First-principles data

Calculations on amorphous In16Te84 with r²SCAN with HSE06's shift (remark: a learned potential made the glass) yield a refractive index at 1550 nm of 4.602.